First-principles data

crystal & case & method & remark & result \\
\hline
amorphous phase of In-Ga-Zn-O with 2:3:1 cation stoichiometry & O atom (bonded to 2 In and 2 Zn; 3.04 Å from the defect) at an O vacancy (charge +2; the missing O was bonded to 1 In and 2 Ga; nearest metals Ga at 2.3 Å, Ga at 2.4 Å, In at 2.6 Å, Zn at 2.8 Å and Ga at 3.1 Å) & LAK on r2SCAN geometries & such values missed their lab check; a learned potential made the glass; includes a lasting rearrangement of the glass & quadrupole coupling C_Q of ¹⁷O 1.40 MHz \\
amorphous Ga-Zn mixed oxide with a molar Ga-to-Zn ratio of 1:1 & O atom (bonded to 4 Zn; 3.75 Å from the defect) at an O vacancy (charge 0; the missing O was bonded to 3 Ga; nearest metals Ga at 1.5 Å, Ga at 1.9 Å, Ga at 2.1 Å, Zn at 3.2 Å and Zn at 3.6 Å) & HSE06 on r2SCAN geometries & such values missed their lab check; a learned potential made the glass; includes a lasting rearrangement of the glass & quadrupole coupling C_Q of ¹⁷O 2.55 MHz \\
amorphous In-Ga-Zn oxide (In:Ga:Zn = 2:1:1) & O atom (bonded to 2 In and 2 Zn; 2.58 Å from the defect) at an O vacancy holding one H (charge -1; as H on metal; the missing O was bonded to 3 In and 1 Zn; nearest metals In at 1.8 Å, In at 2.1 Å, Zn at 2.2 Å, In at 2.3 Å and Ga at 3.2 Å) & r2SCAN & such values missed their lab check; a learned potential made the glass; it may ionize in a larger cell; metals trap two of the electrons, and in HSE06 such forms are almost never as stable as charge +1 & quadrupole coupling C_Q of ¹⁷O -2.70 MHz; field-gradient asymmetry η 0.84 \\
amorphous In-Ga mixed oxide with a molar In-to-Ga ratio of 2:1 & O atom (bonded to 3 In at 2.08 to 2.23 Å), no defects, quench #5 & r2SCAN with semicore states & such values missed their lab check; a learned potential made the glass & quadrupole coupling C_Q of ¹⁷O 2.00 MHz \\
amorphous phase of In-Ga-Zn-O with 1:1:2 cation stoichiometry & O atom (bonded to 1 In, 1 Ga and 2 Zn; 3.56 Å from the defect) at interstitial H (charge -1; as a hydroxyl; nearest metals Zn at 2.4 Å, In at 2.6 Å, In at 2.7 Å, Ga at 2.9 Å and Zn at 2.9 Å) & LAK on r2SCAN geometries & such values missed their lab check; a learned potential made the glass; it may ionize in a larger cell; metals trap two of the electrons, and in HSE06 such forms are almost never as stable as charge +1; includes a lasting rearrangement of the glass & quadrupole coupling C_Q of ¹⁷O -1.56 MHz \\
amorphous In-Zn oxide (In:Zn = 5:1) & O atom (bonded to 4 In; 3.59 Å from the defect) at an O vacancy (charge +2; the missing O was bonded to 3 In; nearest metals In at 2.1 Å, In at 2.1 Å, In at 2.7 Å, Zn at 3.0 Å and In at 3.8 Å) & LAK on r2SCAN geometries & such values missed their lab check; a learned potential made the glass & quadrupole coupling C_Q of ¹⁷O -1.86 MHz \\
amorphous phase of In-Ga-Zn-O with 1:1:4 cation stoichiometry & O atom (neighbours Ga at 1.85 Å (which has 4 O), Zn at 1.94 Å (4 O), In at 2.13 Å (3 O); 2.68 Å from the defect) at an O vacancy holding one H (charge -1; as H on metal; the missing O was bonded to 1 In and 2 Zn; nearest metals Zn at 1.6 Å, Zn at 1.8 Å, In at 1.8 Å, Zn at 2.8 Å and In at 2.9 Å) & HSE06 on r2SCAN geometries & such values missed their lab check; a learned potential made the glass; metals trap two of the electrons, and in HSE06 such forms are almost never as stable as charge +1 & quadrupole coupling C_Q of ¹⁷O 4.90 MHz; field-gradient asymmetry η 0.84 \\
amorphous phase of In-Ga-Zn-O with 10:1:1 cation stoichiometry & O atom (bonded to 4 In; 2.78 Å from the defect) at interstitial H (charge +1; as a hydroxyl; nearest metals Zn at 2.5 Å, In at 2.7 Å, In at 2.8 Å, In at 2.8 Å and In at 3.4 Å) & LAK on r2SCAN geometries & such values missed their lab check; a learned potential made the glass & quadrupole coupling C_Q of ¹⁷O 2.98 MHz \\
amorphous In-Ga-Zn oxide (In:Ga:Zn = 3:1:2) & O atom (bonded to 1 In, 1 Ga and 2 Zn; to 1 In, 1 Ga and 1 Zn without the defect; 3.69 Å from the defect) at an O vacancy holding one H (charge -1; as H on metal; the missing O was bonded to 1 In and 2 Zn; nearest metals Zn at 1.8 Å, In at 1.9 Å, Zn at 1.9 Å, In at 3.1 Å and Ga at 3.5 Å) & LAK on r2SCAN geometries & such values missed their lab check; a learned potential made the glass; it may ionize in a larger cell; metals trap two of the electrons, and in HSE06 such forms are almost never as stable as charge +1 & quadrupole coupling C_Q of ¹⁷O 3.84 MHz \\
amorphous In-Ga mixed oxide with a molar In-to-Ga ratio of 1:2 & O atom (bonded to 2 In and 1 Ga; 2.93 Å from the defect) at an O vacancy holding one H (charge +1; as H on metal; the missing O was bonded to 2 In and 1 Ga; nearest metals Ga at 1.9 Å, In at 2.7 Å, Ga at 3.0 Å, Ga at 3.2 Å and In at 3.2 Å) & HSE06 on r2SCAN geometries & such values missed their lab check; a learned potential made the glass & quadrupole coupling C_Q of ¹⁷O 6.20 MHz \\
amorphous In-Zn mixed oxide with a molar In-to-Zn ratio of 1:5 & O atom (bonded to 1 In and 3 Zn; 2.59 Å from the defect) at interstitial H (charge -1; as H on metal; nearest metals Zn at 1.7 Å, Zn at 1.7 Å, Zn at 2.6 Å, In at 2.6 Å and In at 3.3 Å) & r2SCAN & such values missed their lab check; a learned potential made the glass; usually not the lowest form at this charge & quadrupole coupling C_Q of ¹⁷O -2.75 MHz; field-gradient asymmetry η 0.81 \\
amorphous In-Ga-Zn oxide (In:Ga:Zn = 5:1:3) & O atom (bonded to 1 In, 1 Ga and 2 Zn; 2.81 Å from the defect) at an O vacancy with one H 2.5 Å away (charge -1; as H on metal; the missing O was bonded to 2 In, 1 Ga and 1 Zn; the metals nearest to the vacant site are In at 1.8 Å, In at 1.9 Å, In at 2.7 Å, In at 3.3 Å and Ga at 3.6 Å) & r2SCAN & such values missed their lab check; a learned potential made the glass; it may ionize in a larger cell; metals trap two of the electrons, and in HSE06 such forms are almost never as stable as charge +1; the sign means little, as η is near 1 & quadrupole coupling C_Q of ¹⁷O -2.24 MHz; field-gradient asymmetry η 0.96 \\
amorphous phase of In-Ga-Zn-O with 1:3:6 cation stoichiometry & O atom (bonded to 2 Ga and 1 Zn at 1.85 to 2.10 Å), no defects, quench #8 & LAK on r2SCAN geometries & such values missed their lab check; a learned potential made the glass; the sign means little, as η is near 1 & quadrupole coupling C_Q of ¹⁷O 5.29 MHz \\
amorphous phase of In-Ga-Zn-O with 1:2:1 cation stoichiometry & O atom (bonded to 2 Ga and 2 Zn; 3.03 Å from the defect) at an O vacancy holding one H (charge +1; as H on metal; the missing O was bonded to 2 Ga and 1 Zn; nearest metals Ga at 1.6 Å, Zn at 2.6 Å, Ga at 2.7 Å, Ga at 2.9 Å and Ga at 3.1 Å) & r2SCAN & such values missed their lab check; a learned potential made the glass & quadrupole coupling C_Q of ¹⁷O 3.79 MHz; field-gradient asymmetry η 0.73 \\
amorphous phase of In-Ga-Zn-O with 2:1:3 cation stoichiometry & O atom (bonded to 1 Ga and 3 Zn at 1.90 to 2.02 Å), no defects, quench #5 & LAK on r2SCAN geometries & such values missed their lab check; a learned potential made the glass; the sign means little, as η is near 1 & quadrupole coupling C_Q of ¹⁷O -1.94 MHz \\
amorphous phase of In-Ga-Zn-O with 1:3:2 cation stoichiometry & O atom (bonded to 2 In and 1 Ga; 3.00 Å from the defect) at an O vacancy (charge +2; the missing O was bonded to 1 In and 2 Ga; nearest metals Ga at 2.4 Å, In at 2.5 Å, Ga at 2.5 Å, Zn at 2.9 Å and Zn at 3.3 Å) & HSE06 on r2SCAN geometries & such values missed their lab check; a learned potential made the glass & quadrupole coupling C_Q of ¹⁷O 6.24 MHz \\
amorphous In2O3 & O atom (bonded to 3 In; 3.40 Å from the defect) at an O vacancy with one H 3.3 Å away (charge -1; as H on metal; the missing O was bonded to 3 In; the metals nearest to the vacant site are In at 1.4 Å, In at 1.9 Å, In at 2.3 Å, In at 3.1 Å and In at 3.8 Å) & r2SCAN & such values missed their lab check; a learned potential made the glass; metals trap two of the electrons, and in HSE06 such forms are almost never as stable as charge +1 & quadrupole coupling C_Q of ¹⁷O 5.53 MHz; field-gradient asymmetry η 0.29 \\
amorphous In-Ga mixed oxide with a molar In-to-Ga ratio of 1:1 & O atom (bonded to 1 In and 2 Ga; 3.20 Å from the defect) at an O vacancy (charge +2; the missing O was bonded to 1 In and 2 Ga; nearest metals Ga at 2.1 Å, In at 2.3 Å, Ga at 2.4 Å, Ga at 3.0 Å and In at 3.5 Å) & r2SCAN & such values missed their lab check; a learned potential made the glass & quadrupole coupling C_Q of ¹⁷O 5.06 MHz; field-gradient asymmetry η 0.74 \\
amorphous Ga$_2$O$_3$ & O atom (neighbours Ga at 1.83 Å (which has 4 O), Ga at 1.92 Å (4 O), Ga at 1.98 Å (5 O); 1.82 Å from the defect) at an O vacancy (charge +2; the missing O was bonded to 3 Ga; nearest metals Ga at 2.0 Å, Ga at 2.2 Å, Ga at 2.6 Å, Ga at 3.1 Å and Ga at 3.4 Å) & LAK on r2SCAN geometries & such values missed their lab check; a learned potential made the glass & quadrupole coupling C_Q of ¹⁷O 6.15 MHz; field-gradient asymmetry η 0.10 \\
amorphous phase of In-Ga-Zn-O with 3:2:1 cation stoichiometry & O atom (bonded to 1 In, 1 Ga and 1 Zn at 1.81 to 2.18 Å), no defects, quench #3 & r2SCAN with semicore states & such values missed their lab check; a learned potential made the glass & quadrupole coupling C_Q of ¹⁷O 2.63 MHz \\
amorphous In-Zn mixed oxide with a molar In-to-Zn ratio of 1:2 & O atom (bonded to 4 Zn; to 1 In and 4 Zn without the defect; 2.63 Å from the defect) at an O vacancy holding one H (charge -1; as H on metal; the missing O was bonded to 3 Zn; nearest metals Zn at 1.7 Å, Zn at 1.7 Å, Zn at 2.8 Å, Zn at 3.1 Å and In at 3.1 Å) & LAK on r2SCAN geometries & such values missed their lab check; a learned potential made the glass; it may ionize in a larger cell; metals trap two of the electrons, and in HSE06 such forms are almost never as stable as charge +1; includes a lasting rearrangement of the glass; the sign means little, as η is near 1 & quadrupole coupling C_Q of ¹⁷O 2.10 MHz \\
amorphous Ga-Zn mixed oxide with a molar Ga-to-Zn ratio of 5:1 & O atom (bonded to 2 Ga; to 2 Ga and 1 Zn without the defect; 1.61 Å from the defect) at interstitial H (charge -1; as a hydroxyl; nearest metals Ga at 2.3 Å, Ga at 2.4 Å, Ga at 2.6 Å, Zn at 2.7 Å and Ga at 3.1 Å) & LAK on r2SCAN geometries & such values missed their lab check; a learned potential made the glass; metals trap two of the electrons & quadrupole coupling C_Q of ¹⁷O -5.45 MHz \\
amorphous InGaZnO$_4$ quenched at 3 K/ps & O atom (bonded to 1 In, 1 Ga and 2 Zn at 1.92 to 2.23 Å), no defects, quench #6 & r2SCAN with semicore states & such values missed their lab check; a learned potential made the glass & quadrupole coupling C_Q of ¹⁷O 3.01 MHz \\
amorphous Ga-Zn mixed oxide with a molar Ga-to-Zn ratio of 2:1 & O atom (bonded to 2 Ga and 1 Zn; 3.89 Å from the defect) at an O vacancy (charge +2; the missing O was bonded to 2 Ga and 1 Zn; nearest metals Zn at 2.6 Å, Zn at 3.0 Å, Ga at 3.1 Å, Ga at 3.2 Å and Ga at 3.6 Å) & r2SCAN & such values missed their lab check; a learned potential made the glass & quadrupole coupling C_Q of ¹⁷O 5.73 MHz; field-gradient asymmetry η 0.24 \\